Calculated properties

r2SCAN predicts that CuGaTeSe (#25) has a theoretical density of 5.76 g/cm^3, a ΔE vs. competing phases of 34 meV atom⁻¹ and a cohesive energy of the solid of 3.31 eV atom⁻¹.
r2SCAN predicts that ZnBe2Te3 (#44) has a theoretical density of 5.27 g/cm^3, a ΔE vs. competing phases of 11 meV atom⁻¹ and a cohesive energy of the solid of 3.14 eV atom⁻¹.
r2SCAN gives CaRh2O4 (#227) a theoretical density of 5.90 g/cm^3, a ΔE vs. competing phases of 67 meV atom⁻¹ and a cohesive energy of the solid of 5.07 eV atom⁻¹.
r2SCAN+U predicts that MnPdPt2O6 (Cccm) has a theoretical density of 9.47 g/cm^3, a ΔE vs. competing phases of 59 meV atom⁻¹ and a density of states at the Fermi energy of 0.26 per eV per atom.
r2SCAN+rVV10 predicts that ordered Hg0.25Cd0.75Se (#31) has a theoretical density of 6.21 g/cm^3, a ΔE vs. competing phases of 11 meV atom⁻¹ and a cohesive energy of the solid of 2.54 eV atom⁻¹.
HSE06 predicts that W6MoTe14 (#176) has a theoretical density of 8.69 g/cm^3 and a ΔE vs. competing phases of 27 meV atom⁻¹.
r2SCAN predicts that ScTi2N3 (#164) has a theoretical density of 5.05 g/cm^3, a ΔE vs. competing phases of 2 meV atom⁻¹, a cohesive energy of the solid of 6.65 eV atom⁻¹ and a density of states at the Fermi energy of 0.32 per eV per atom.
r2SCAN gives BePtS2 (#131) a theoretical density of 6.70 g/cm^3 and a ΔE vs. competing phases of 47 meV atom⁻¹.